Calculated properties

- orthorhombic C₄RuSc₃ [#71]: r²SCAN density of states within about 0.2 eV of the Fermi level 0.329 states/eV per atom
- body-centered cubic palladium: GGA-PBE density of states within about 0.2 eV of the Fermi level 1.342 states/eV per atom, mean Fermi velocity 4.562 10⁵ m/s, energy relative to the hcp structure 12.14 meV/atom
- monoclinic CoFeLa₂O₆ [#15]: LAK net magnetic moment 0.5 μB/atom
- WO2 [P21/c]: GGA-PBEsol mean distance from the W site to its 7 nearest neighbours 2.070 Å